Simulation summary

Sn2CGe [P-4m2] | LDA | bulk modulus B 85 GPa
B2 RuTi | PW91 | bulk modulus B 215 GPa